crystal	symmetry	functional	remark	result
ZrTiF6	R-3	r²SCAN+rVV10	-	largest atomic moment 1.28 μB; magnetisation 0.18 T; lead of parallel spins over the best other order 22 meV per magnetic atom
YMn8Ga4	I-4m2	DFT-r2SCAN	-	density 6.47 g/cm³; cohesive energy 3.36 eV/atom; states at Fermi level 1.02 per eV per atom
Sc6Ni16Si7 G-phase	-	DFT-r2SCAN	the magnetic order is undecided	magnetic moment 0.03 μB/atom
Li3NiH5	P4/mmm	DFT-r2SCAN	-	calculated band gap 0.00 eV
GdTl4SbTe2	I4/mcm	DFT-r2SCAN	-	largest atomic moment 7.06 μB; magnetisation 0.00 T; size of the spin polarisation at Fermi level 0.0 %; lead of parallel spins over the best other order -7.9 meV per magnetic atom
RbTlGeTe4	I-4	r²SCAN+rVV10	-	formation energy -0.36 eV/atom
β-titanium trichloride	-	r²SCAN+rVV10	-	magnetic moment 0.00 μB/atom
PrRe4Si2	Pnnm	DFT-PBE	-	bulk modulus 229 GPa
Ba2IrVS6	P-3m1	r²SCAN+rVV10	-	density 5.35 g/cm³; energy above competing phases 62 meV/atom; cohesive energy 4.99 eV/atom
ZnVF4	Cmmm	r²SCAN+U	-	density 4.43 g/cm³; energy above competing phases 3 meV/atom
Co23B6	Fm-3m	DFT-r2SCAN	-	magnetic moment 1.19 μB/atom
AsH3 (arsine)	P213	r²SCAN+D4	-	formation energy 0.08 eV/atom